Calculated properties

tetragonal Sr3Zr2RuO9 (P4/mmm), yttrium-for-strontium substitution (Y_Sr) (site 1 of 2), site fraction 1/6 | HSE06 (remark: doubtful) | cell spin magnetic moment: 3 μB
K2NaInBr4 (P2/m), neutral K vacancy (site 2 of 2), 32-atom cell | LDA (remark: doubtful: the moment doesn't fit the electron count, so bands are partly filled on this k-mesh) | cell spin magnetic moment: 0.718 μB | maximum site-projected spin moment: 0.063 μB
two-layer pseudowollastonite (CaSiO3), tantalum-for-calcium substitution (Ta_Ca) (site 2 of 2), site fraction 1/6 | EV93 | cell spin magnetic moment: 3.002 μB | maximum site-projected spin moment: 1.955 μB
M-type YTaO4, arsenic-for-oxygen substitution (As_O) (3-fold site), site fraction 1/16 | OFR2 | cell spin magnetic moment: 1 μB
cubic LaFe2 (Fd-3m), neutral oxygen interstitial defect (O_i), 24-atom simulation cell | HSEsol (remark: doubtful) | cell spin magnetic moment: 35.38 μB
monoclinic CsSrN9 (C2/c), neutral strontium monovacancy (V_Sr), 44-atom simulation cell | r²SCAN | cell spin magnetic moment: 2 μB | maximum site-projected spin moment: 0.178 μB
NaSr4B3N6 (Im-3m), neutral B interstitial, 28-atom cell | SCAN+rVV10 | cell spin magnetic moment: 1 μB | maximum site-projected spin moment: 0.107 μB
double perovskite Sr2InNbO6 (P2_1/c), germanium-for-niobium substitution (Ge_Nb), site fraction 1/4 | r²SCAN | cell spin magnetic moment: 1 μB | maximum site-projected spin moment: 0.183 μB
monoclinic MgCdZnS3 (Cm), gallium-for-cadmium substitution (Ga_Cd), doped with 16.7% gallium | GGA-PBEsol (remark: doubtful: the moment doesn't fit the electron count, so bands are partly filled on this k-mesh) | cell spin magnetic moment: 0.889 μB | maximum site-projected spin moment: 0.208 μB
KNaTeBr6 (P312), neutral Na interstitial, 27-atom cell | TASK | cell spin magnetic moment: 1 μB | maximum site-projected spin moment: 0.136 μB
Cs2LiAlCl6 (P-3m1), Sn substituting for Al, 25% Sn | BLYP | cell spin magnetic moment: 1 μB | maximum site-projected spin moment: 0.295 μB
trigonal Al3B3As4Sb2 (P3m1), zinc-for-aluminum substitution (Zn_Al) (site 3 of 3), doped with 16.7% zinc | LDA (remark: doubtful) | cell spin magnetic moment: 0.000 μB | maximum site-projected spin moment: 0.000 μB